amorphous InGaZnO4 of low density (5.24 g/cm³), O atom (of a hydroxyl; neighbours Ga at 2.00 Å (which has 5 O), In at 2.16 Å (5 O); H at 0.974 Å; 0.97 Å from the defect) at interstitial H (charge -1; as a hydroxyl; nearest metals Ga at 2.5 Å, Ga at 2.7 Å, In at 2.7 Å, Ga at 3.3 Å and Zn at 3.3 Å); r2SCAN ΔSCF (remark: a learned potential made the glass; metals trap two of the electrons, and in HSE06 such forms are almost never as stable as charge +1; includes a lasting rearrangement of the glass; without the cell's charged background, about 0.2 eV higher per unit of positive charge); O 1s BE shift vs. mean O BE of the defect-free film: 0.47 eV